## Al11NO15 (P1), N-on-Al antisite (N_Al), crystallographic site 1a located at 0.52, 0.24, 0.86
r2SCAN with HSE06 band edges results
unpaired electron count at charge +2: 2

## lithium triniobate (LiNb3O8) (Cmcm), F incorporated on the O sublattice (F_O), growth environment most conducive to this defect, lattice site 4c (0, 0.92, 0.25)
r2SCAN with HSE06 band edges results
remark: further charges may be stable
E_form at the VBM (q = +1): -3.25 eV
E_form at the VBM (q = 0): 0.72 eV

## B2Ir2RhSc (Cmmm), Mössbauer signal from 193Ir nuclei
r²SCAN results
ΔEQ(Ir): 1.47 mm/s
principal EFG component Vzz at the Ir site: 8.32 ×10²¹ V/m²
η of the EFG at Ir: 0.97

## Co6PdY12 (Im-3)
r²SCAN results
mean spins by Hirshfeld partitioning (Co): 0.74 μB